Calculated properties

compound & system & functional & remark & mean nearest-neighbor distance of Pb [Å] & shortest nearest-neighbor distance of Pb [Å] & longest nearest-neighbor distance of Pb [Å] & displacement of Pb from the lattice site [Å] & mean nearest-neighbor distance of the replaced atom in the undoped host [Å] & mean linear lattice strain if the cell were freed [%] \\
\hline
Pb-doped 4H-SiC (P6₃mc, 1.3×10²¹ cm⁻³, 2.78% of Si sites substituted) & supercell with periodic neutral dopants, hexagonal site neighbouring 4 C, lattice constants from r2SCAN for the undoped host, 3m site & r2SCAN & not checked against measurements; another form is close in energy, and other methods may prefer it & 2.139 & 2.135 & 2.150 & 0.02 & 1.888 & 0.572 \\